Simulation summary

r2SCAN with HSE06 band edges run on orthorhombic BeSeO3·H2O [P212121], Cu atom occupying a Be lattice site (CuBe) finished: unpaired electrons (charge +1) = 2, unpaired electrons (charge 0) = 1, unpaired electrons (charge -1) = 0.00, unpaired electrons (charge -2) = 1, unpaired electrons (charge -3) = 0.00
HSE06 run on YMgScSe4 [Imma], (011) surface, ending in half a plane of Y over Mg, from the bulk band edges finished: electron affinity = 3.31 eV
r2SCAN run on L10 MnIr [P4/mmm], Ta as a dilute alloying solute (remark: it replaces Mn) finished: heat of solution at saturation = 0.20 eV, change of volume = 7.5 Å³ per solute atom
HSE06 run on CaAl4O7 [C2/c], Gd on Ca's site (remark: 4f levels left out) finished: transition level above valence band (+1/0) = 5.73 eV, transition level below conduction band (+1/0) = 0.09 eV
r2SCAN run on tetragonal ThRhSi3 [I4mm], (001) facet, top layer Rh, then 2 Si finished: work function = 4.42 eV
r2SCAN run on monoclinic HfZrO4 [Pc], complex of the H interstitial and a Ti atom occupying a Hf lattice site (H_i–Ti_Hf), compositionally ordered alloy finished: binding energy (positive if they attract) (Ti_Hf(+1) + H_i(+1) → Ti_Hf–H_i(+2)) = 0.10 eV, binding energy (positive if they attract) (Ti_Hf(0) + H_i(+1) → Ti_Hf–H_i(+1)) = 0.15 eV, binding energy (positive if they attract) (Ti_Hf(-1) + H_i(+1) → Ti_Hf–H_i(0)) = 0.49 eV, binding energy (positive if they attract) (Ti_Hf(-1) + H_i(-1) → Ti_Hf–H_i(-2)) = 0.02 eV, binding energy (positive if they attract) (Ti_Hf(-2) + H_i(-1) → Ti_Hf–H_i(-3)) = -0.04 eV
r2SCAN with HSE06 band edges run on triclinic Li8Ta2O9 [P-1], O self-interstitial (O_i) finished: emission width at 300 K (electron capture at charge -1) = 0.82 eV
r2SCAN run on Gd2Si2O7 [P21/c], (010) surface, ending in O (out of GdO) over half a plane of O, half a plane of O, Si, O, Gd (out of GdO) and GdSiO finished: calculated gap at face = 3.86 eV
HSE06 run on LiGaSi2O6 clinopyroxene [C2/c], H interstitial (H_i) (remark: The perfect crystal gains by a distortion that a defect or a carrier set off in another calculation, so it is probably unstable at 0 K, and these numbers are for the undistorted form) finished: transition level above valence band (+1/-1) = 4.89 eV, transition level below conduction band (+1/-1) = 1.62 eV
r2SCAN+rVV10 with HSE06 band edges run on Sc3In3ZrSe8 [R-3m], Ni on Zr's site (remark: further charges may be stable) finished: unpaired electrons (charge -2) = 2
r2SCAN run on spinel MnSc2Se4, (111) facet, top layer a half layer of Sc, then Mn finished: moment within spheres of topmost atoms (Mn) = 4.22 μB
r2SCAN run on double perovskite Ca2InNbO6, (10-1) facet, top layer O, then O, O and Ca finished: outer atoms move out from slab middle (O) = -0.24 Å
r2SCAN+U run on tetragonal GeVO4 [I41md], (110) facet, top layer 2 O, then GeV finished: calculated gap at face = 0.83 eV
r2SCAN run on Hf4ZrN5 [I4/m], (100) surface, ending in HfN over HfN and ZrN finished: tensile surface stress averaged over directions = 2.6 N/m
HSE06 run on Ba2AsSe3Br [Pnma], Br on Se's site, site 8d at 0.21 0.0 0.42 finished: transition level above valence band (+1/0) = 1.07 eV, transition level below conduction band (+1/0) = 1.52 eV, transition level above valence band (0/-1) = 1.51 eV, transition level below conduction band (0/-1) = 1.08 eV
r2SCAN with HSE06 band edges run on triclinic Hf3ZrO8 [P1], vacant Hf site (VHf), site at 0 0.5 0.44, multiplicity 1, Wyckoff letter a finished: transition level above valence band (+1/0) = 1.29 eV, transition level below conduction band (+1/0) = 4.49 eV, transition level above valence band (0/-1) = 1.36 eV, transition level below conduction band (0/-1) = 4.42 eV, transition level above valence band (-1/-2) = 1.66 eV, transition level below conduction band (-1/-2) = 4.12 eV